r2SCAN+rVV10 with HSE06 band edges gives an Ag-site vacancy in tetragonal Ag$_{2}$GaAlTe$_{4}$ (silver gallium aluminum telluride) (space group No. 82) (site 2c at 0 0.5 0.25, in the growth that favours it most) a defect formation energy E^f for a mid-gap Fermi level of -0.20 eV.

r2SCAN with HSE06 band edges predicts that substitutional As on the Ge site in triclinic SrGeO$_{3}$ (space group No. 2) (site 2i at 0.24 0.2 0.86, in the growth that favours it most) has an energy of formation for net charge +1 with the electron chemical potential at the VBM of -2.46 eV, an energy of formation for net charge 0 with the electron chemical potential at the VBM of 1.46 eV and an energy of formation for net charge -1 with the electron chemical potential at the VBM of 4.70 eV.

r²SCAN gives an Al–H defect pair (Al$_{\mathrm{Si}}$–H$_{\mathrm{i}}$) in beta-Si$_{3}$N$_{4}$ a (0/2−) transition level above the valence band of 3.36 eV.

r2SCAN with HSE06 band edges predicts that substitutional Si on the Al site in defect chalcopyrite HgAl$_{2}$Se$_{4}$ (site 2c at 0 0.5 0.25, in the growth that favours it most) has a defect formation energy E^f for a mid-gap Fermi level of 0.02 eV.

r2SCAN+rVV10 with HSE06 band edges gives substitutional F on the Te site in rhombohedral ZnAlSbTe (space group No. 160) a (+/−) transition level above the valence band of 1.05 eV, a (+/−) transition level below the conduction band of 1.00 eV, a (−/3−) transition level above the valence band of 1.84 eV and a (−/3−) transition level below the conduction band of 0.21 eV.

r²SCAN predicts that a (10$\bar{1}$0)-oriented hexagonal intermetallic YAgSn surface (space group No. 186) (outermost layer AgSn, subsurface 2 Y) has an isotropic surface stress f (tensile positive) of 1.2 N/m.

r2SCAN with HSE06 band edges predicts that substitutional O on the As site in orthorhombic BaZn$_{2}$As$_{2}$ (site 4c at 0.35 0.25 0.04, in the growth that favours it most) has a defect formation energy E^f for a mid-gap Fermi level of 1.53 eV.

r²SCAN predicts that the (10-2) surface of La3AsO3 (space group C2/m) (ending in LaO3 over La) has a La surface-atom displacement along the outward normal, referenced to the slab center of -0.24 angstrom.